First-principles data

We ran r2SCAN ΔSCF on a Zn atom (with a share of the trapped electrons; neighbours O at 1.86 and 2.18 Å; nearest metal Ga at 2.42 Å; 2.61 Å from the defect) at interstitial H (charge -1; as a hydroxyl; nearest metals Ga at 2.5 Å, Zn at 2.6 Å, Zn at 2.7 Å, Zn at 2.8 Å and Ga at 2.8 Å) in amorphous Ga-Zn-O with Ga:Zn = 1:2 (remark: not checked against measurements; a learned potential made the glass; metals trap two of the electrons, and in HSE06 such forms are almost never as stable as charge +1; without the cell's charged background, about 0.2 eV higher per unit of positive charge) and found that its Zn 2p chemical shift in binding energy, referenced to the average of all Zn sites in the defect-free film is 0.54 eV.
When a Zn atom (neighbours O at 1.94, 2.05 and 2.09 Å; H at 1.54 Å; nearest metal Ga at 2.70 Å; 1.54 Å from the defect) at an O vacancy with one H 2.5 Å away (charge -1; as H on metal; the missing O was bonded to 2 In and 2 Zn; the metals nearest to the vacant site are In at 1.7 Å, Zn at 1.8 Å, In at 2.1 Å, Zn at 2.3 Å and Ga at 3.4 Å) in low-density amorphous InGaZnO4 (5.24 g/cm³) is calculated with r2SCAN ΔSCF (remark: not checked against measurements; a learned potential made the glass; it may ionize in a larger cell; metals trap two of the electrons, and in HSE06 such forms are almost never as stable as charge +1; without the cell's charged background, about 0.2 eV higher per unit of positive charge), the Zn 2p chemical shift in binding energy, referenced to the average of all Zn sites in the defect-free film is -0.53 eV.
We ran r2SCAN ΔSCF on a Zn atom (neighbours O at 1.93, 1.99 and 2.02 Å; H at 1.68 Å; nearest metal In at 3.09 Å; 1.68 Å from the defect) at an O vacancy holding one H (charge -1; as H on metal; the missing O was bonded to 2 In and 2 Zn; nearest metals Zn at 1.9 Å, In at 2.1 Å, Zn at 2.7 Å, In at 3.0 Å and Ga at 3.2 Å) in amorphous oxide with a metal composition of In:Ga:Zn = 1:1:2 (remark: not checked against measurements; a learned potential made the glass; metals trap two of the electrons, and in HSE06 such forms are almost never as stable as charge +1; without the cell's charged background, about 0.2 eV higher per unit of positive charge) and found that its Zn 2p chemical shift in binding energy, referenced to the average of all Zn sites in the defect-free film is 0.57 eV.
We ran r2SCAN ΔSCF on a Zn atom (with a share of the trapped electrons; neighbours O at 2.00, 2.04 and 2.09 Å; nearest metal Ga at 2.37 Å; 5.36 Å from the defect) at an O vacancy holding one H (charge -1; as H on metal; the missing O was bonded to 2 Ga and 2 Zn; nearest metals Zn at 1.8 Å, Zn at 2.2 Å, Ga at 2.7 Å, Ga at 3.1 Å and Ga at 3.4 Å) in amorphous In-Ga-Zn oxide (In:Ga:Zn = 1:3:6) (remark: not checked against measurements; a learned potential made the glass; it may ionize in a larger cell; metals trap two of the electrons, and in HSE06 such forms are almost never as stable as charge +1; without the cell's charged background, about 0.2 eV higher per unit of positive charge) and found that its Zn 2p chemical shift in binding energy, referenced to the average of all Zn sites in the defect-free film is -0.10 eV.